At the HSE06 level, a randomly substituted solid solution of YNb₀.₅Ta₀.₅O₄ [C2/c, #15] shows a theoretical energy gap of 5.31 eV.

At the r²SCAN+rVV10 level, strontium subnitride [P3̄m1, #164] shows a theoretical energy gap of 0.00 eV.

According to HSE06, a randomly substituted solid solution of ZrGe₀.₆₅Si₀.₃₅O₄ [I4₁/a, #88] has a theoretical energy gap of 5.85 eV.

According to HSE06, a randomly substituted solid solution of B₀.₉₆₉Al₀.₀₃₁As [F4̄3m, #216] has a theoretical energy gap of 1.81 eV.

At the HSE06 level, a randomly substituted solid solution of ZnGeAs₀.₂₁₄P₁.₇₈₆ [I4̄2d, #122] shows a theoretical energy gap of 1.84 eV.

According to HSE06, a randomly substituted solid solution of WTe₁.₇₆₇Se₀.₂₃₃ [P6₃/mmc, #194] has a theoretical energy gap of 1.28 eV.

At the HSE06 level, a randomly substituted solid solution of AgAl₀.₂₃₃Sc₀.₇₆₇O₂ [R3̄m, #166] shows a theoretical energy gap of 3.34 eV.

According to HSE06, a randomly substituted solid solution of Zn₂V₀.₅P₁.₅O₇ [C2/m, #12] (remark: The cell didn't keep the structure that is given, since its atoms lie 0.31 Å (rms) from their sites, so its values are those of a distorted form) has a theoretical energy gap of 4.34 eV.